{"compound": "NbZr2TiSi4", "space_group": "Pm", "method": "PET-OMAD-S (machine-learned potential)", "incompressibility [GPa]": 148}
{"compound": "Ba2MgB6O12", "space_group": "R-3", "system": "Na_{Ba} defect, 1 in 4", "method": "WC", "remark": "doubtful: it includes the strain energy of another functional's geometry", "substitutional energy [eV]": 5.8}
{"compound": "KNa2AuO", "space_group": "P4/mmm", "method": "HSE06+D3(BJ)", "calculated electronic band gap [eV]": 1.6}
{"compound": "pyrite palladium diselenide (010) surface", "system": "6.3 Å film", "method": "PET-OMat-S (machine-learned potential)", "surface formation energy [J/m^2]": 0.2}
{"compound": "brucite MgH2O2", "space_group": "P-3m1", "system": "sheet, 2 layers", "method": "r2SCAN+D3(BJ)", "VBM depth below vacuum [eV]": 4.7}
{"compound": "PdNi3", "space_group": "P2_1/m", "method": "MEAM (force field)", "volume per atom [A^3/atom]": 12}
{"compound": "Rb", "space_group": "Im-3m", "method": "PBEsol", "unit cell dimension a [Å]": 5.565, "experimental value": "a = 5.631 Å (bcc)"}
{"compound": "Ge5Si2C (11-20) surface", "space_group": "P3m1", "system": "7.5 Å film", "method": "r²SCAN", "VBM depth below vacuum [eV]": 5.1}